DFT results

K$_{2}$PdS$_{2}$ in Cmc2$_{1}$, #36
functional: revTPSS
remark: doubtful
harmonic average of the effective mass of holes over crystal directions: 1.572 m0

beta-zinc pyrovanadate in C2/m, #12, -4.5% biaxial strain in the (001) plane
functional: r2SCAN
remark: doubtful
harmonic average of the effective mass of holes over crystal directions: 2.137 m0

C$_{8}$H$_{26}$Al$_{2}$N$_{4}$ in P-1, #2, at 6 GPa
functional: rVV10
harmonic average of the effective mass of holes over crystal directions: 2.905 m0

Ca$_{2}$CPNIBr in Pm, #6
functional: vdW-DF-C09
remark: doubtful
harmonic average of the effective mass of holes over crystal directions: 1.594 m0

C$_{6}$H$_{7}$NO$_{3}$ in P2$_{1}$/m, #11
functional: LDA
remark: doubtful
harmonic average of the effective mass of holes over crystal directions: 2.901 m0

Ag2HfS2Se in C2/m, -1% uniaxial strain along [010]
functional: PBEsol
harmonic average of the effective mass of holes over crystal directions: 0.533 m0
strain energy per atom: 0.448 meV/atom
uniaxial stress (+ tensile, − compressive): -0.631 GPa

MgLi$_{2}$SiS$_{4}$ in I-42m, #121
functional: N12
harmonic average of the effective mass of holes over crystal directions: 1.491 m0
Hill shear modulus: 21.40 GPa
VRH Young's modulus: 55.94 GPa
single-crystal elastic constant C11: 72.61 GPa
single-crystal elastic constant C12: 46.32 GPa

NaAg$_{2}$VS$_{3}$Se in Cm, #8
functional: PBEsol
remark: doubtful
harmonic average of the effective mass of holes over crystal directions: 0.699 m0

C$_{14}$H$_{12}$N$_{2}$O$_{4}$ in P-1, #2
functional: HSEsol
remark: doubtful
harmonic average of the effective mass of holes over crystal directions: 3.441 m0

Ni$_{2}$BrCl$_{3}$ in P-1, #2, P-1 order with 50% unlike pairs
functional: r2SCAN
remark: doubtful
harmonic average of the effective mass of holes over crystal directions: 3.333 m0

Pb2Cd3SeTe4 in Cm
functional: v2-sregTM
harmonic average of the effective mass of holes over crystal directions: 1.045 m0

Hg$_{2}$Zn$_{5}$S$_{5}$Se$_{2}$ in R3m, #160, -0.8% biaxial strain in the (0001) plane
functional: r2SCAN
harmonic average of the effective mass of holes over crystal directions: 0.429 m0
strain energy per atom: 1.165 meV/atom
mean biaxial stress (tension positive): -0.986 GPa

W$_{4}$S$_{6}$TeSe in P1, #1
functional: GLLB-SC
harmonic average of the effective mass of holes over crystal directions: 0.827 m0

C$_{8}$H$_{10}$ in P2$_{1}$/c, #14, at 2 GPa
functional: r²SCAN+D3(BJ)
remark: doubtful
harmonic average of the effective mass of holes over crystal directions: 3.765 m0

KAsHf2O6 in Amm2
functional: PBEsol
harmonic average of the effective mass of holes over crystal directions: 1.839 m0

CO$_{2}$ (carbon dioxide) in P4$_{2}$/mnm, #136
functional: r²SCAN+D4
remark: doubtful
harmonic average of the effective mass of holes over crystal directions: 3.058 m0